{"formula": "Hf2CN", "sg": "P4/mmm, tetragonal", "xc": "r2SCAN", "shear modulus μ [GPa]": 205, "E-modulus [GPa]": 490}
{"formula": "CClF3(02-21) slab", "sg": "R3m, rhombohedral", "xc": "r2SCAN+rVV10", "surface energy σ [J/m²]": 0.09}
{"formula": "Sc3HfIr8Al4", "sg": "Pm-3m, cubic", "xc": "r2SCAN", "volume per atom [Å³/atom]": 15.1}
{"formula": "Y4BS3", "sg": "I4/mmm, tetragonal", "xc": "PBEsol", "volume per atom [Å³/atom]": 20.0}
{"formula": "NiCrO4", "sg": "Cmcm, orthorhombic", "case": "double counting: following, bands: r2scan, kelvin: 600, wavelength: 633", "xc": "r2SCAN+DMFT at 600 K with no U on the anions, paramagnetic, at long wavelengths", "long-wavelength refractive index from DMFT": 2.40}
{"formula": "wurtzite ZnS(11-20) slab", "sg": "P63mc, hexagonal", "xc": "r2SCAN", "surface energy σ [J/m²]": 0.50}
{"formula": "Sn5P12S5", "sg": "Pm, monoclinic", "xc": "HSE06", "computed minimum direct band gap [eV]": 0.79}
{"formula": "Tb12P3Se10", "sg": "R3", "case": "wavelength: 555, thickness: 200", "xc": "r2SCAN, for the best-conducting or the mean polarisation", "lowest plasmon resonance energy (max-conductivity or avg. polarization) [eV]": 1.99}